Simulation summary

Formula & Space group & Method & Remark & Result \\
\hline
rhombohedral CrRu₂In & R3̄m, rhombohedral & PBEsol & not the ground state & transverse speed of sound in a polycrystal 2.840 km/s; elastic Debye temperature 389.6 K \\
tetragonal AgPbSeF & P4/nmm, tetragonal & N12 & - & computed band gap 1.27 eV \\